Computed values

We ran r2SCAN on the (10$\bar{1}$1) surface of Pd$_{25}$Ge$_9$ [P$\bar{3}$, trigonal] (terminated by 3 Pd, with Pd beneath) and found that its work function is 4.68 eV.